Simulation summary

Formula; System; Theory; Remark; Arrhenius activation energy for reaction from the adsorbed state (250 °C) [eV]; log10(k/s⁻¹) from the adsorbed state at 250 °C; log10 of the reverse rate constant in s⁻¹ at 250 °C; log10 of the probability of reaction per gas-surface collision at 250 °C
OH-terminated amorphous SiO2 (4.1 OH nm⁻²); "reaction C5H9O2* + H2O → tBuCOOH + OH* at a full inhibitor layer of pivalic acid (bound by tBuCOOH + OH* → C5H9O2* + H2O; 2.8 per nm²), 1.45 nm² cell, gas at 10 Pa"; transition-state theory on rev-vdW-DF2//r2SCAN+rVV10; "r2SCAN+rVV10 missed its lab check on layers' densities and losses; a higher saddle may lie on the way; one patch of a glass that a learned potential made; the slab has a lower form"; 0.64; 4.3; 5.4; -6.9